{"compound": "monoclinic FeTe2O5Br", "space_group": "P21/c, monoclinic", "method": "r2SCANh", "enthalpy of formation [eV atom⁻¹]": -1.18}